First-principles data

r2SCAN+rVV10 predicts that a surface Ge atom (bonded to 2 Si and Ge, and to Si of the adsorbate; 1.9 Å below the adsorbate-free surface's top heavy atom) beside reacted Si2H6 (split into ClH3Si (with Cl from the slab, with no bond to the surface) and SiH3 (on Ge)) on Si0.5Ge0.5(100)-(2×1), with one Cl on each dimer atom (coverage 0.82 per nm²) (remark: one random arrangement of the alloy; other products may be lower) has a smallest bond length d(Ge–Si) of 2.41 angstrom, a d_max(Ge–Si) of 2.46 angstrom, an internuclear distance of the germanium-germanium bond of 2.46 angstrom and a germanium–silicon bond distance to the adsorbate of 2.39 angstrom.